Calculated properties

atom of carbon migrating along Si(0)–Si(II)–O at the model A (001) Si–SiO2 interface (entry 38, 2.34 Å Si–Si bond, 143° Si–O–Si angle) | hybrid DFT (HSE06) | formation energy with the atom's chemical potential taken in crystalline Si: 1.15 eV | energy difference for the hop (final minus initial): 3.55 eV | Em: 3.78 eV